a-In$_{2}$O$_{3}$, In atom (bonded to 6 O; 3.20 Å from the defect) at interstitial H (charge +1; as a hydroxyl; nearest metals In at 2.6 Å, In at 2.6 Å, In at 2.6 Å, In at 2.7 Å and In at 2.8 Å) by HSE06 on r²SCAN geometries (remark: such values missed their lab check, which had only other elements; a learned potential made the glass) => quadrupole coupling C_Q of ¹¹⁵In 203 MHz
TaN in P-6m2, Br migration by the interstitial mechanism, at rest Br takes a site of N and pushes that atom out, at the highest saddle for diffusion along [001], Br next to 3 N and 6 Ta by r2SCAN meta-GGA (remark: rough, from a coarse k-mesh) => relaxation volume 26.0 Å³
4H-carborundum, lanthanum atom occupying a carbon lattice site, 4H polytype, off-center La_C(h), charge state +2, 1 unpaired electron by DFT (PBEsol) (remark: from a small supercell, whose images affect the defect strongly; sensitive to a small gap between the defect's levels) => stretching force constant between La and Si (the nearest Si among the neighbors of La and of its starting site) 9.7 eV/Å², stretching force constant between La and C (the nearest C among the neighbors of La and of its starting site) 2.8 eV/Å², stretching force constant between La and C (the 2nd nearest C among the neighbors of La and of its starting site) 2.5 eV/Å², stretching force constant between La and Si (the 2nd nearest Si among the neighbors of La and of its starting site) 8.1 eV/Å², stretching force constant between La and Si (the 3rd nearest Si among the neighbors of La and of its starting site) 8.1 eV/Å², stretching force constant between La and C (the 3rd nearest C among the neighbors of La and of its starting site) 1.7 eV/Å²
a-Ga$_{2}$O$_{3}$, O atom (bonded to 3 Ga at 1.84 to 2.02 Å), quenched structure 5, no defects by HSE06 on r²SCAN geometries (remark: such values missed their lab check; a learned potential made the glass) => quadrupole coupling C_Q of ¹⁷O 5.99 MHz
the aqueous cleavage of the Si-O bond of Si(OSiH3)2(OH)-OH (a cluster model of SiO2) by water, 3 further explicit waters, in pure water, associative path by ωB97M-V/C-PCM//B3LYP-D4 (remark: this method missed its lab check) => Gibbs energy of the reactant complex relative to the separated reactants (25 °C) 11.7 kJ/mol, Gibbs energy of the first transition state relative to the separated reactants (Si-O forms, 25 °C) 53.3 kJ/mol, Gibbs energy of the first intermediate relative to the separated reactants (adduct, 25 °C) 49.0 kJ/mol, Gibbs energy of the second intermediate relative to the separated reactants (adduct, 25 °C) 95.8 kJ/mol, Gibbs energy of the third intermediate relative to the separated reactants (adduct, 25 °C) 51.7 kJ/mol, Gibbs energy of the product complex relative to the separated reactants (25 °C) 12.5 kJ/mol
near-interfacial V_O in an amorphous ZrO$_{2}$/Al$_{2}$O$_{3}$ bilayer, both layers amorphous, 3-coordinated site (all Al) in amorphous Al$_{2}$O$_{3}$, 1.9 Å away from interface 1 by r2SCAN meta-GGA (remark: one site in one model; a metastable level in HSE06; includes a wider rearrangement of the stack; not converged with the cell's size; the same calculation in HSE06 missed its lab check) => transition level above valence band of amorphous ZrO2 (+1/0) 2.46 eV
Al diffusion along the Σ5 (001) twist GB in fcc Cu by RPBE (remark: the same calculation in r2SCAN missed its lab check; may depend on the cell's width) => energy of the Al interstitial or interstitialcy above the most stable state of Al there 0.54 eV
RhAl in Pm-3m, in tension along [111], other stresses relaxed by DFT (PBEsol) (remark: past the first instability in r2SCAN) => true tensile stress (at 17.5% tensile strain) 21.8 GPa, true tensile stress (at 20% tensile strain) 22.2 GPa, true tensile stress (at 22.5% tensile strain) 22.4 GPa, true tensile stress (at 25% tensile strain) 22.4 GPa, true tensile stress (at 27.5% tensile strain) 22.3 GPa, true tensile stress (at 30% tensile strain) 21.9 GPa
F-modified Ge(100) (9.4 F atoms/nm² added to the clean p(2×2) buckled-dimer surface), recoil ejection of GeF from the surface, outward-normal kick to the whole GeF group, 2 Ge-Ge and 2 Ge-F bonds to the surface, Ge 1.73 Å below the highest atom, 1.28 nm² cell, 0 K, one trajectory, 5.927 eV recoil by r²SCAN molecular dynamics => kinetic energy of the GeF along the normal (at 150.38 fs) 1.43 eV, kinetic energy of the GeF along the normal (at 179.8 fs) 1.21 eV, kinetic energy of the GeF along the normal (at 212.49 fs) 1.07 eV
fivefold-coordinated site on the α-AlF$_{3}$ (01-12) surface, ligand transfer F* + SiCl3(CH3) → Cl* + SiFCl2(CH3), which hands Cl to a top Al atom (originally bonded to 5 F), 1.92 nm^2 surface supercell by ωB97M-V//r²SCAN+rVV10 (remark: not checked against measurements) => energy of the most strongly bound state found (relative to the separated reactants) -1.55 eV
a bilayer of GaSe-type Ga2SSe (S-Ga-Ga-Se from the bottom) on HfS2 with its upper layer shifted 1/6 of the cell's long diagonal from AbC CbbC stacking, sites lettered from the bottom, anions in capitals, strained to a common lattice, AbC AccA is at 1/3 by r²SCAN+rVV10 (remark: not checked against measurements) => energy relative to AbC AccA stacking 43.23 meV per unit cell, interlayer spacing between the facing atomic planes 3.443 Å, electrostatic potential step (vacuum above minus below) 286.3 mV
polar orthorhombic (Pca21) Hf0.75Zr0.25O2 with Sc on 12.5% of the cation sites and compensating vacancies on 3.12% of the O sites, stress-free, one quasi-random Hf21Zr7Sc4O62 cell by r²SCAN+rVV10 => effective coordination number of O 3.4, mean bond length of O 2.130 Å
the aqueous oxidation of the Si-Si bond of SiH(OSiH3)2-SiH3 (a cluster model of silicon's native oxide) by ClO⁻, 3 further explicit waters, etchant at 1 mol/L, multistep oxidation by LC-ωPBE-D3(BJ)/SMD//B3LYP-D4 (remark: this method missed its lab check) => Gibbs energy of the reactant complex relative to the separated reactants (25 °C) 37.7 kJ/mol, Gibbs energy of the first transition state relative to the separated reactants (Si-O forms, 25 °C) 41.2 kJ/mol, Gibbs energy of the intermediate relative to the separated reactants (adduct, 25 °C) 28.8 kJ/mol, Gibbs energy of the second transition state relative to the separated reactants (Si-O forms, Si-Si breaks and O-Cl breaks, 25 °C) 54.9 kJ/mol, Gibbs energy of the product complex relative to the separated reactants (25 °C) -483.2 kJ/mol
gallium monophosphide, zinc atom occupying a gallium lattice site, charge -1, atom: P with 3 Ga at 2.34 Å and 1 Zn at 2.35 Å, 2.3 Å from the defect by HSE06 ΔSCF on r²SCAN geometries (remark: such values missed their lab check, which had only other elements; one k-point can split like atoms by about 0.3 eV) => core-level P 2p binding-energy shift (relative to the perfect crystal) -0.64 eV
rearranged form of fluorinated α-Al2O3(1-102), with terminal F and bridging F, after replacing 1.6 O per nm² by 2 F each, reaction O(surface) + 2 HF(g) → 2 F(surface) + H2O(g), 1.22 nm^2 surface supercell by RPBE//r²SCAN+rVV10 (remark: not checked against measurements; a rebuilt layer, which a real surface needn't reach) => mean reaction energy (from zero up to this coverage) -1.34 eV, mean reaction energy (from 0.8 per nm² up to this coverage) -2.02 eV
α-cristobalite SiO$_{2}$(101) surface with 4.9 single silanol groups per nm², band of the Si-O stretch of OH bonded to Si (mixed with the bend of OH bonded to Si; motion of the slab's own bonds; 5 modes per cell) at the reacting site before the step Hf-O-H* + AlMe3 → Hf-O-AlMe2* + CH4 (earlier: HfCl4 binds at O-H and loses Cl as HCl, then H2O replaces the grafted group's Cl with OH, releasing HCl (three times)), supercell cross-section 1.6 nm² by DFT (PBEsol) (remark: such values missed their lab check in r2SCAN+rVV10) => harmonic wavenumber (intensity-weighted mean) 919 cm-1
bare Al(111), reaction TiCl3* → TiCl2* + Cl* (further dissociation; following TiCl4 → TiCl3* + Cl*; the grafted Ti is bonded to three Al of the surface), 1.10 nm² cell by RPBE//r²SCAN+rVV10 (remark: not checked against measurements; a lower path may exist) => activation barrier (from the start of the path) 0.48 eV, reverse barrier 0.03 eV
H-terminated Si$_{0.5}$Ge$_{0.5}$(100)-(2×1) (one H per dimer atom) after addition of 2.4 HF per nm², recoil ejection of F from the surface, kick along the outward normal to the F atom, which has 1 F-Si bond to the surface and is outermost, 1.22 nm² cell at 0 K, one trajectory after a recoil of 5.374 eV, the departing fragment being the kicked atoms with any ligands that hung on them, less any that have broken away by r²SCAN molecular dynamics (remark: may be off, as the trajectory didn't conserve energy well) => rise of the departing fragment (at 7.6 fs) 0.53 Å, rise of the departing fragment (at 16.44 fs) 1.02 Å, rise of the departing fragment (at 32.94 fs) 1.50 Å, rise of the departing fragment (at 112.44 fs) 2.02 Å
ZrO$_{2}$/SiO$_{2}$ bilayer on (001) silicon, Si atom (bonded to 1 H at 1.60 Å and 3 Si at 2.33 to 2.35 Å; bonded to the added H; 6.9 Å into the Si from the Si/SiO2 interface at the channel's lower face) at interstitial H (charge +1; 7.8 Å into the Si from the Si/SiO2 interface at the channel's lower face) in a stack by HSE06 ΔSCF (remark: atoms' shifts narrowly missed their lab check; one small model of the interface; the frozen core made Si's shifts 12% too large in test molecules) => core-level Si 2p binding-energy shift (relative to the mean line inside the Si without the defect) 1.07 eV
Zr at the coincidence boundary between Mo (110) and TiN (001), area per solute 0.84 nm², supercell with 12:10 surface cells, rotation angle 26.2°, in-plane strains in TiN of -1.9% and -4.1% by DFT (PBEsol) (remark: the same calculation in r2SCAN missed its lab check; an idealized interface, with no sites tried inside the TiN; the fracture surfaces are metastable) => Rice-Wang change in the work of separation per solute atom (negative if embrittling) (solute on the TiN fracture surface) 3.88 eV
Si-substituted bare GaN(10-10) (single Si, nearest same-type top-layer site not bonded to the reaction site), reaction Ga(CH3)3(g) → Ga(CH3)2* + CH3* (dissociative adsorption; Ga(CH3)2 goes to the N atom and CH3 to the Ga atom) at two bonded surface atoms (bare Ga and bare N), periodic surface cell, 1.32 nm² by RPBE//r²SCAN+rVV10 (remark: not checked against measurements) => reaction energy (from the separated reactants to the product) -1.24 eV
bare Pd(111) slab, surface Pd atom (bonded to 9 Pd, and to Cl of the adsorbate; level with the adsorbate-free surface's top heavy atom; one of 4 alike) beside reacted SiCl4 (split into Cl3Si (on Pd) and Cl (on Pd)), surface concentration Γ = 0.95 nm⁻² by r²SCAN+rVV10 (remark: other products may be lower) => shortest bond length Pd-Pd 2.68 Å, longest bond length Pd-Pd 2.89 Å, bond length Pd-Cl (to the adsorbate) 2.43 Å
CHC(O)CCHO adsorbed on Ir(100) by rev-vdW-DF2 (remark: this method missed its lab check) => formation energy (against CH4(g), H2O(g) and H2(g)) 3.97 eV
reaction SiH3Cl* → SiH2Cl* + H* on Si-terminated CoSi2(111) precovered with 2.7 Me-amd per nm², 1.49 nm² cell, Me-amd: N,N'-dimethylacetamidinate by harmonic transition-state theory on rev-vdW-DF2 (remark: this method missed its lab check on clean surfaces' barriers; the layer rearranges into a lower form than its reference; the layer has a lower arrangement that the search missed; DFT didn't follow the whole path) => log10 of the backward rate constant in s⁻¹ (300 °C, per site at unit coverages) 0.3
WCl$_{5}$ adsorption on fluorinated rutile-phase SnO$_{2}$(110) (4.7 F_t and 4.7 F_br per nm²), 0.78 intact molecules per nm² by r²SCAN+rVV10 (remark: a self-trapped state could be lower; the gap nearly closes, so it's sensitive to the cell and method) => net Bader charge on the adsorbate 0.76 e, vacuum level shift on adsorption -2.17 eV, magnitude of the adsorbate's Hirshfeld spin moment 0.08 μB
interstitial Ga near the interface of amorphous SiO2 on amorphous InGaZnO4 (model 2), 0.9 Å into the amorphous InGaZnO4 from interface 2, bonded to 5 O at charge +3, bonded to 3 O + 1 Si at charge +1 by HSE06 hybrid DFT (remark: one site in one model; one charge is only metastable; the glass itself may hold the carrier; includes a wider rearrangement of the stack; not converged with the cell's size; an unsure charge correction; this method missed its lab check; includes rebonding) => mass-weighted displacement ΔQ between the charge states (+3/+1) 26.6 amu^½ Å
interstitial H near the interface of Al2O3 on Ge(001), 0.5 Å into the amorphous Al2O3 from interface 2, the lower (001) face of Ge against Al2O3, bonded to 1 O at charge +1, bonded to 1 O at charge -1 by HSE06 hybrid DFT (remark: one site in one model; shallow levels aren't counted; the H stays a proton, with its electrons on the stack's own atoms) => stable charge with the Fermi level at the VBM of Ge 1 e, stable charge with the Fermi level at the CBM of Ge -1 e
gas-phase reaction HfEt(OMe)3 → Hf(OMe)3 + Et by a collision-limit estimate on CCSD(T)//PBE0-D3(BJ) (remark: not checked against measurements) => log10 of an upper bound on the high-pressure rate constant in s⁻¹ (200 °C) -12.7, log10 of an upper bound on the high-pressure rate constant in s⁻¹ (300 °C) -7.0, log10 of an upper bound on the high-pressure rate constant in s⁻¹ (400 °C) -2.9
carbon in Fd-3m, defect pair of a substitutional aluminum atom and a substitutional aluminum atom, lowest-energy configuration for each charge state by DD-r²SCAN (remark: the pair may not be bound) => relaxation volume (charge -1, Fermi level at the valence band top) 17.8 Å³, relaxation volume (charge -1, Fermi level at the conduction band bottom) 16.9 Å³, slope of the formation energy with tensile biaxial strain in the (001) plane (charge -1, Fermi level at the valence band top, minimum over orientations) -986 meV/%, slope of the formation energy with tensile biaxial strain in the (001) plane (charge -1, Fermi level at the valence band top, maximum over orientations) -820 meV/%, slope of the formation energy with tensile strain under uniaxial stress along [110] (charge -1, Fermi level at the valence band top, minimum over orientations) -510 meV/%, slope of the formation energy with tensile strain under uniaxial stress along [110] (charge -1, Fermi level at the valence band top, maximum over orientations) -302 meV/%
wurtzite GaN in P63mc, Ca on Ga's site next to F on N's site, charge 0, spin 1/2, about C1 symmetry, nucleus: Ga with 4 N at 1.93 to 1.95 Å, 3.12 Å from the atom with the most spin by r²SCAN on HSE06 geometries (remark: this charge is never the stable one; the isotropic part lacks core polarization; in a test radical the isotropic part was over 25% off the all-electron value) => isotropic ⁶⁹Ga hyperfine coupling a 101 MHz, axial ⁶⁹Ga hyperfine coupling b (A∥ = a + 2b) 4.27 MHz
7-cation-layer free-standing (0001) slab of hexagonal wurtzite ZnO (P63mc), 2×2 slab, 2 OH⁻ on the positive face and 2 H⁺ on the negative face, 1 Ca on the Zn sublattice of the middle layers per 36 Å² cell by r²SCAN+rVV10 (remark: not checked against measurements) => mean change on doping in the bond vectors of cation layer 7 (counted from the polarization's positive face) 0.01 Å
H_i near the o-HfO$_{2}$(100)/a-SiO$_{2}$ interface, 1.5 Å deep in the amorphous SiO$_{2}$ measured from interface #2, number of bonds: 1 to O for charge +1 e, 1 to Hf and 1 to Si for charge -1 e by HSE06 hybrid DFT (remark: one site in one model; a metastable level; the H stays a proton, with its electrons on the stack's own atoms; its depth differs with its charge; this method missed its lab check) => transition level above valence band of orthorhombic HfO2 (0/-1) 2.72 eV, transition level below conduction band of orthorhombic HfO2 (0/-1) 3.32 eV, transition level above valence band of amorphous SiO2 (0/-1) 3.16 eV, transition level below conduction band of amorphous SiO2 (0/-1) 4.31 eV